Calculated properties

| Compound | Symmetry | System | Theory | Remark | Result |
|---|---|---|---|---|---|
| AuGeAs2 | I-42d | - | TM | - | density of electronic states g(E) within roughly 0.4 eV on either side of the Fermi level 0.421 states/eV per atom |
| Hf₈Sn | I4/mmm | (100) surface plane, thickness t = 9.5 Å | r²SCAN | - | computed Eg 0.00 eV |
| CsCr5S8 | C2/m | neutral He interstitial, 28-atom cell, from the pure elements | r2SCAN+rVV10 | not the ground state; doubtful: it includes the strain energy of another functional's geometry | formation energy E_f 0.59 eV |
| In₂GaP₂As | P3̄m1 | - | AM05 | doubtful: it includes the strain energy of another functional's geometry | ΔHf -0.02 eV per atom |
| Nb₈Co | I4/mmm | (100) surface plane, thickness t = 14.4 Å | HISS | - | density of electronic states g(E) within roughly 0.2 eV on either side of the Fermi level 0.713 states/eV per atom; spin polarization near the Fermi level 4.11 %; largest atomic spin magnetic moment 1.896 μ_B |
| BaSr2Mg3O6 | C2 | - | SevenNet-0 (machine-learned potential) | - | Hill-averaged shear modulus GH 36.87 GPa; Young's modulus E in the Hill approximation 95.72 GPa; frequency of the highest optical mode at Γ in the computed cell 607.4 1/cm; ΔE_mix vs. P3121 BaMgO₂ and P3121 SrMgO₂ 3.483 meV atom⁻¹; Poisson's ratio (Voigt–Reuss–Hill average) 0.298; aggregate compressional wave velocity VP 5.623 km s⁻¹ |
| HfZr3S4Se4 | P1 | neutral Zr vacancy (site 3 of 3), 24-atom cell | r²SCAN | - | computed largest energy gap near the Fermi level 1.003 eV; computed HOMO-LUMO gap 1.003 eV |
| MgLaCu | P6̄2m | (101̄0) surface plane, thickness t = 6.6 Å | DFT-LDA | - | computed Eg 0.00 eV |